- ordered Mg0.5Zn0.5LaSn [Immm, #71]: PET-MAD-S 1.6 (machine-learned potential) bulk modulus 49 GPa
- As1 Be1 Ca1 H1 [P3m1, #156]: SevenNet-0 (machine-learned potential) shear modulus (Hill average) 34.37 GPa, Young's modulus (Hill average) 88.06 GPa, elastic constant C11 132.7 GPa, elastic constant C12 54.30 GPa, elastic constant C13 39.62 GPa, elastic constant C33 87.86 GPa
- Ag1 Al1 Cd2 Se4 [P1, #1], P1 configuration, 50% heteroatomic pairs: PET-OMat-S (machine-learned potential) formation energy -0.58 eV/atom
- C3 P2 Ta5 [R-3m, #166], +3% axial strain in the [0001] direction: HSE density of states within about 0.2 eV of the Fermi level 0.220 states/eV per atom